{"formula": "Cd5HgS4Te2", "sg": "P1, #1", "xc": "DFT-HSE06", "formation energy [eV/atom]": -0.62}
{"formula": "Nb5Pd", "sg": "Cmmm, #65", "xc": "HSE03", "theoretical band gap [eV]": 0.00}
{"formula": "SiW2", "sg": "P-3m1, #164", "xc": "BEEF-vdW", "theoretical band gap [eV]": 0.00}
{"formula": "Ta2CN", "sg": "Cmc21", "xc": "OFR2", "volume [Å³/atom]": 11.1}